{"formula": "C6H8Cl2N2Pd", "sg": "P2/c, No. 13", "xc": "rMS-RPBEl", "calculated bandgap [eV]": 1.55}
{"formula": "Zr2TiSn2Se10", "sg": "P3m1", "xc": "r²SCAN+rVV10", "V/N [Å3/atom]": 25.3}
{"formula": "Pb7CdTe8", "sg": "R3m, No. 160", "xc": "r2SCAN", "V/N [Å3/atom]": 44.6}
{"formula": "SO3 (sulfuric anhydride)", "sg": "P2_1/c, No. 14", "case": "+3% biaxial strain parallel to (001), zero out-of-plane strain", "xc": "LDA", "calculated bandgap [eV]": 5.40}
{"formula": "GaNiY2", "sg": "P4/mmm, No. 123", "xc": "PBEsol", "E_f [eV atom⁻¹]": -0.50}
{"formula": "C8H5IN4", "sg": "P-1, No. 2", "case": "pressurized to 3 GPa", "xc": "rVV10", "V/N [Å3/atom]": 10.4}
{"formula": "PbS (lead sulphide)", "sg": "P6_3mc, No. 186", "case": "under biaxial strain of +1% in the (0001) plane", "xc": "r²SCAN+rVV10", "directionally averaged hole effective mass (harmonic mean) [m_0]": 0.433, "strain energy per atom [meV per atom]": 0.958, "mean biaxial stress (tension positive) [GPa]": 0.528, "measured": "unstrained PbS (halite, Fm-3m): hole mass = 0.1 m_e (density-of-states)"}
{"formula": "ordered Sr0.5Ca0.5Si2O5", "sg": "P1, No. 1", "xc": "MACE-MPA-0 (machine-learned potential)", "remark": "doubtful; without LO-TO splitting", "highest Γ-point phonon frequency [cm⁻¹]": 962}